Simulation summary

We ran r2SCAN+rVV10 on H$_{8}$Fe$_{3}$P$_{2}$O$_{12}$ (No. 14) and found that its net spin moment is 0.48 Bohr magnetons per atom.
When In$_{4}$Al$_{2}$NAs$_{5}$ (No. 156) (biaxially strained by -1% in the (0001) plane) is calculated with HSE06 hybrid DFT, the theoretical energy gap is 0.00 eV.
We ran DFT (PBEsol) on intermetallic Hf$_{2}$Ti$_{2}$MoIr$_{3}$ (No. 119) and found that its theoretical energy gap is 0.00 eV.
When VPt$_{2}$S$_{2}$Se$_{4}$ (No. 164) (non-spin-polarized) is calculated with TM, the density of states within about 0.4 eV of the Fermi energy is 0.597 states/eV per atom.
When lutetium indium carbide (Lu$_{3}$InC) (No. 221) (+1.6% equibiaxial strain in (110), other strain components zero) is calculated with LAK, the theoretical energy gap is 0.00 eV.
When vanadium tin oxide (V$_{3}$SnO$_{8}$) (No. 3) (biaxially strained by +2.25% in the (100) plane) is calculated with DFT (PBEsol), the density of states within about 0.4 eV of the Fermi energy is 0.451 states/eV per atom, the spin polarization ratio near the Fermi energy is 88.67 %, the maximum site-projected spin moment is 1.157 Bohr magnetons, the E$_{strain}$ is 9.138 meV atom⁻¹ and the mean in-plane stress (negative in compression) is 6.570 GPa.
We ran PET-OMAD-S (machine-learned potential) on ordered SrS$_{0.25}$Se$_{0.75}$ (No. 65) and found that its atomic volume is 28.9 Å³/atom.
We ran PET-OMat-S (machine-learned potential) on intermetallic Au$_{2}$Ga (No. 225) and found that its lowest zone-centre optic mode frequency (negative when imaginary) is 78.21 1/cm.
We ran PBEsol+D3(BJ) on SnClF$_{3}$ (No. 63) (at p = 4 GPa) and found that its lowest zone-centre optic mode frequency (negative when imaginary) is -34.25 1/cm.
We ran r2SCAN meta-GGA on iridium silicide (Ir$_{3}$Si) (No. 140) (biaxially strained by -3% in the (110) plane) (remark: doubtful: the average over energy may be far from the value at the Fermi level itself, and can even change the other way) and found that its density of states within about 0.2 eV of the Fermi energy is 0.568 states/eV per atom.
We ran DFT (PBEsol) on intermetallic MnFe$_{2}$Pt$_{2}$Co (No. 123) and found that its atomic volume is 13.0 Å³/atom.
We ran r2SCAN+rVV10 on Ta2Pt2GeSi (Pmc21) and found that its density of states within about 0.4 eV of the Fermi energy is 0.480 states/eV per atom.